DFT results

compound; symmetry; case; theory; result
BiCuO3; P21/c; T/K = 300; r²SCAN; "median phonon group velocity (heat-carrying modes, κ_max direction) 1.4 km/s; median lifetime of heat-carrying phonons along the direction of highest thermal conductivity 13 ps"
Hf2TiS6; C2/m; T/K = 300; r2SCAN+rVV10; "median group speed of heat-carrying modes in the direction of poorest heat conduction 1.7 km/s; κ-weighted median phonon lifetime for transport along the least conductive direction 57 ps"